Computed values

We ran r²SCAN ΔSCF on a Ga atom (neighbours O at 1.88, 1.94, 1.98 and 2.04 Å; H at 1.67 Å; nearest metal In at 3.17 Å; 1.67 Å from the defect) at an O vacancy holding one H (charge -1; as H on metal; the missing O was bonded to 3 In and 1 Ga; nearest metals In at 1.9 Å, Ga at 2.1 Å, In at 2.1 Å, In at 2.6 Å and In at 3.3 Å) in amorphous In-Ga oxide (In:Ga = 2:1) (remark: not checked against measurements; a learned potential made the glass; the structure isn't a minimum in HSE06; it may ionize in a larger cell; metals trap two of the electrons, and in HSE06 such forms are almost never as stable as charge +1; without the cell's charged background, about 0.2 eV higher per unit of positive charge) and found that its XPS chemical shift ΔEb of the Ga 2p level relative to its mean in the defect-free film is -0.02 eV.